r²SCAN run on amorphous In-Zn mixed oxide with a molar In-to-Zn ratio of 2:1, In atom (bonded to 6 O; 2.62 Å from the defect) at an O vacancy (charge +2; the missing O was bonded to 4 In; nearest metals In at 2.1 Å, In at 2.3 Å, In at 2.5 Å, In at 2.6 Å and In at 3.3 Å) (remark: such values missed their lab check, which had only other elements; a learned potential made the glass) finished: C_Q (e²qQ/h) of ¹¹⁵In = -211 MHz, EFG asymmetry parameter η = 0.75
RPBE run on W diffusing along the Σ11 (113)[11̄0] STGB of fcc Rh (remark: the same calculation in r2SCAN missed its lab check) finished: segregation energy from the Rh lattice interior, most stable bulk site as reference (negative = stable segregation) = 0.00 eV
DD-PBE0 on HSE06 geometries run on 4H-SiC, complex of arsenic incorporated on the silicon sublattice and a silicon-on-carbon antisite defect (As_Si–Si_C), 4H polytype, charge 0, spin 1/2, on the hexagonal site of C and the quasi-cubic site of Si, about Cs symmetry, nucleus: As with 3 C at 1.97 to 1.98 Å and 1 Si at 2.21 Å, part of the defect and with the most spin (remark: this charge is never the stable one; the isotropic part lacks core polarization) finished: ⁷⁵As isotropic hyperfine coupling constant a_iso = 1346 MHz, ⁷⁵As anisotropic HFCC (A∥ − A_iso)/2 = 37.3 MHz
r²SCAN+rVV10 run on hydroxylated bixbyite In2O3(111), with 3.4 bridging OH per nm², reaction O-H* + O-Sn(NMe2)3* → (O)2Sn(NMe2)2* + HNMe2 (later ligand exchange; following O-H* + Sn(NMe2)4 → O-Sn(NMe2)3* + HNMe2; the grafted Sn is bonded to one O of the surface), 1.78 nm² cell (remark: this method missed its lab check on barriers; a higher saddle may lie on the way; the saddle covers only a later part of the step; the saddle covers only part of the step) finished: reverse barrier from the adsorbed products = 0.01 eV
optB88-vdW//rev-vdW-DF2 run on reaction Ni(Me-amd)2* → Ni(CH3NC(CH3)NCH2)(Me-amd)* + H* on Al-terminated Ni2Al3(10-11), Me-amd: N,N'-dimethylacetamidinate (remark: this method puts whole depositions too far uphill) finished: energy change of the surface reaction, each species adsorbed on its own = -0.79 eV
r²SCAN run on In-Ga-Zn oxide (amorphous, 2:1:2 metal atomic ratio), O atom (bonded to 3 In; 2.63 Å from the defect) at interstitial H (charge -1; as H on metal; nearest metals Zn at 1.6 Å, In at 2.1 Å, In at 2.6 Å, In at 3.0 Å and In at 3.4 Å) (remark: not checked against measurements; a learned potential made the glass; usually not the lowest form at this charge; without the cell's charged background, about 0.2 eV higher per unit of positive charge; with the core hole its sign may differ) finished: O 1s BE shift (initial state only) vs. mean O BE of the defect-free film = 0.02 eV, initial-state oxygen 1s core-electron binding energy minus that of the same atom without the defect = -0.01 eV
harmonic transition-state theory on RPBE//rev-vdW-DF2 run on IrH(PF₃)₄* → Ir(PF₃)₄* + H* on Ir(111) already carrying 5.6 × 10¹⁴ CO/cm², slab cell with a surface area of 1.61 nm² (remark: the barrier may be too high, as the path starts above the reactants' lowest state; may be too fast, as any rise to the separated fragments isn't counted) finished: base-10 logarithm of the reaction probability per incident gas molecule at 300 °C, if not blocked by the layer = -36.3
RPBE on r²SCAN geometries run on NbAl₃ [I4/mmm], vacancy-mediated tin diffusion, substitutional on the Al site, paired with an Al vacancy, chemical potentials limited by the elemental phases or spontaneous vacancy formation, competing compounds neglected (remark: the same calculation in r2SCAN missed its lab check; diffusion in real samples may be far faster) finished: activation energy of diffusion with equilibrium vacancies, Nb-rich = 2.06 eV, activation energy of diffusion with equilibrium vacancies, Al-rich = 2.61 eV
transition-state theory on RPBE//r²SCAN+rVV10 run on InN (101̄0) surface, otherwise clean, reaction NH3(g) + C2H5* → NH2* + C2H6(g) (exchange with a surface group; the molecule's H atom bonds to the surface group's C atom, and the rest of the molecule stays on the surface) at a surface In atom, H on an adjacent N, 1.61 nm² surface cell (remark: not checked against measurements; the barrier may be largely the molecule's release from another site) finished: decadic logarithm of the rate per available site in 1/s, from the gas phase over the barrier, at 1 Torr and 400 °C = -2.2, decadic logarithm of the rate per available site in 1/s, from the gas phase over the barrier, at 1 Torr and 550 °C = -1.4, decadic logarithm of the rate per available site in 1/s, from the gas phase over the barrier, at 1 Torr and 700 °C = -0.8, log10 of the rate constant in s⁻¹ from the adsorbed state at 400 °C = 2.4, log10 of the rate constant in s⁻¹ from the adsorbed state at 550 °C = 4.3, log10 of the rate constant in s⁻¹ from the adsorbed state at 700 °C = 5.7
r²SCAN ΔSCF on HSE06+D3(BJ) geometries run on non-crystalline HfO₂ on top of a single MoS₂ monolayer, S atom (bonded to 3 Mo at 2.35 to 2.37 Å; 3.1 Å from the defect's centre; 1.5 Å into the monolayer MoS2 from the other interface) at an S vacancy (charge -2; spin moment 2 μB; 1.5 Å into the monolayer MoS2 from the interface) in a stack (remark: atoms' shifts narrowly missed their lab check; one small model of the interface; the mean of any spin-split line) finished: S 2p binding-energy shift relative to the defect-free monolayer MoS₂ mean line = -0.95 eV
PBEsol run on α-cristobalite SiO2(101) with 4.9 single silanols per nm², band of the antisymmetric C-H stretch of CH3 bonded to Si (6 modes per cell) at the reacting site before the step O-SiMe3* + SiH(NMe2)3 → O-SiH(NMe2)2* + SiMe3(NMe2) (earlier: SiMe3(NMe2) binds at O-H and loses NMe2 as HNMe2), 1.6 nm² cell (remark: not checked against measurements; rough, from few k-points) finished: IR intensity per cell summed over both in-plane directions = 15 km/mol
rev-vdW-DF2 + harmonic transition-state theory run on outward diffusive transport of N at the mixed Si–Ti termination of Ti₅Si₃(0001), nitrogen at 2.1 atoms per nm², moving from its lowest energy minimum at depths of 2.15 to 4.3 Å to its lowest at depths up to 2.15 Å (remark: not checked against measurements) finished: log10 k (k in s⁻¹) at 200 °C = -22.0, log10 k (k in s⁻¹) at 300 °C = -15.9, log10 k (k in s⁻¹) at 400 °C = -11.6
RPBE run on Ge at the Rh/TiN coincidence phase boundary with (111) planes facing each other and Ti-terminated TiN, area per solute 1.00 nm², supercell with 16:13 surface cells, rotation angle 13.9°, in-plane strains in TiN of -0.4% and -0.4% (remark: the same calculation in r2SCAN missed its lab check; an idealized interface, with no sites tried inside the TiN; the conductor would break within itself first) finished: Rice-Wang ΔW_sep per solute, solute retained on the cleaved Rh surface (< 0 embrittling) = -0.80 eV
RPBE//rev-vdW-DF2 run on Ni(iPr-amd)2 adsorbed on Ni/Si-terminated NiSi(111) precovered with 3.9 I per nm², 1.54 nm² cell, iPr-amd: N,N'-diisopropylacetamidinate (remark: the same calculation in rev-vdW-DF2 missed its lab check on clean surfaces) finished: adsorption energy ΔE_ads (exothermic negative) = 0.53 eV
RPBE on r²SCAN geometries run on initially bare W(110), then modified (added F: 4.7 per nm²), recoil ejection of F from the surface, kick along the outward normal to the F atom, which has 3 F-W bonds to the surface and lies 0.12 Å below the highest atom, 0.85 nm² cell at 0 K (remark: the same calculation in r2SCAN missed its lab check on differences between elements' cohesive energies) finished: energy cost of removing a neutral fluorine atom with all atomic positions fixed = 4.70 eV
HISS run on Si2N2O [Cmc21], Bi on Si's site, net spin 1 μB at charge -2 and 0 μB at charge -3, in a metastable form at charge -2 (remark: it has rearranged away from the named sites; one charge is never the lowest (negative U); the same atoms are lower as another defect) finished: mass-weighted displacement ΔQ between charge states -2 and -3 = 17.16 amu^½ Å, largest atomic displacement between the -2 and -3 charge states = 1.07 Å